Calculated properties

r²SCAN predicts that an In atom (bonded to 5 O at 2.05 to 2.20 Å) in In-Ga-O in the amorphous phase (In:Ga at. ratio 1:2) (no defects, quench #2) (remark: such values missed their lab check, which had only other elements; a learned potential made the glass) has a ¹¹⁵In NQCC (C_Q) of -250 MHz and an EFG asymmetry parameter η of 0.56.